r²SCAN predicts that the (010) surface of Ta3Mo (space group Immm) (4.6 Å film) has a surface energy of 2.72 J/m².